According to PBE+rVV10L+U, a neutral vacant vanadium site in CoV₂O₆ (C2/m) (27-atom cell) has a total magnetization of the cell of 12 μ_B and a highest spin moment of any atom of 3.151 μ_B.
At the SCAN level, HfPbGeSiO₈ (P1̄) shows an electron effective mass of 0.35 m₀.
At the GGA-PBEsol level, a neutral vacant Y site in Y₂Sc₃N₅ (R3̄m) (30-atom cell) (remark: doubtful: the moment doesn't fit the electron count, so bands are partly filled on this k-mesh) shows a theoretical widest band gap in the vicinity of the Fermi level of 0.548 eV and a theoretical HOMO-LUMO gap of 0.000 eV.
At the PBEsol+D3(BJ) level, Ga₂AlPAs₂ (Cm) shows a mh* (harmonic average over directions) of 0.198 m₀.
According to PBE+D3(BJ), Bi₂Sb₂STe₂Se₃ (Pm) has a ΔH_mix relative to Bi₂Sb₂STe₅ (Pm) and Bi₂Sb₂SSe₅ (Pm) of 10.85 meV atom⁻¹.
At the HSE level, Bi substituting for Mo (site 1 of 3) in WMo3S2Se6 (Cm) (1 in 6) shows a highest spin moment of any atom of 0.407 μ_B.
At the GGA-PBE level, K₂PbPCl(100) surface (Cmmm) (9.8 Å film) shows a surface energy of 0.06 J/m².
According to GGA-PBE, TiMoN2 (P3m1) has a length of lattice vector a of 2.873 Å and a cell parameter along the c axis of 11.11 Å.
At the GGA-PBEsol level, Li incorporated on the Hg sublattice in Hg₂ZnTe₃ (C2) (1 in 8) (remark: doubtful: it includes the strain energy of another functional's geometry) shows a substitutional energy of -1.02 eV.
At the GGA-PBEsol level, a neutral vacant Si site in LuScSi₂O₇ (C2) (33-atom cell) shows an average outward displacement of the defect's nearest neighbors of 0.145 Å and a maximum atomic displacement in the host lattice of 0.621 Å.
According to GGA-PBEsol, Hf₂ZrC₃ (P3̄m1) has an electronic density of states near the Fermi level (within about 0.2 eV) of 0.145 states/eV per atom.
At the GGA-PBE level, PtInAl(110) surface (F4̄3m) (8.8 Å film) shows a work function of 4.28 eV.
At the PBEsol+D3(BJ) level, a sheet of In₃Ga₃Se₂STe₃ (remark: doubtful: it includes the strain energy of another functional's geometry) shows an enthalpy of mixing from the two-dimensional end members InGaSeTe and InGaSTe of the same structure type of -3.449 meV atom⁻¹.
According to SevenNet-0 (machine-learned potential), Au₂Cu₃Al₅ (C2/m) has a Hill shear modulus of 22.34 GPa and a modulus of elasticity (Hill average) of 63.06 GPa.
According to GGA-PBEsol, Ga substituting for Zn in Mg2ZnO3 (P-3m1) (1 in 4) (remark: doubtful) has a total magnetization of the cell of 0.085 μ_B and a highest spin moment of any atom of 0.027 μ_B.
According to mBJ, ZnCdSn₂As₂P₂ (P1) has an electron effective mass of 0.08 m₀.
At the GGA-PBEsol level, TiCrO₄(100) surface (Pmn2₁) (4.4 Å film) shows an EA of 4.85 eV.
At the MS2 level, a neutral Ga self-interstitial in GaAlP₂ (P4̄m2) (32-atom cell, from the pure elements) (remark: doubtful: it includes the strain energy of another functional's geometry) shows a formation energy of 4.22 eV.
At the r²SCAN+D3(BJ) level, a sheet of HfTaS2Te2 (P2/m) (1 layer) shows a cleavage energy of 0.41 J/m².
According to GGA-PBEsol, alpha-Ga₂O₃(0001) surface (R3̄c) (13.5 Å film) has a theoretical lowest direct band-gap energy E_dir of 2.840 eV. When bulk Ga2O3 (corundum, R-3c) is measured, the smallest direct gap is 5.32 eV.
According to GGA-PBE, Li incorporated on the Ge sublattice (3-fold site) in a sheet of Ge₂PBr (6.25% Li) has a thickness between the outermost atoms of 8.730 Å, a ⟨dNN⟩ (dopant site, 3-fold coordination) of 2.502 Å and an areal strain based on area per atom of 3.074 %.
At the GGA-PBEsol level, MoWP₂O₁₀ (P4mm) shows a formation energy from the elements of -2.15 eV per atom.
According to r²SCAN+D3(BJ)-ATM, a neutral H interstitial in AlN (36-atom cell) has a total magnetization of the cell of 1 μ_B and a highest spin moment of any atom of 0.470 μ_B.
According to GGA-PBEsol, Pt₂Li₃AgH₄ (C2) (remark: doubtful: the cell and its end members may not have kept one structure) has a ΔH_mix relative to PtAg₂H₂ (Immm) and PtLi₂H₂ (Immm) of 1.009 meV atom⁻¹.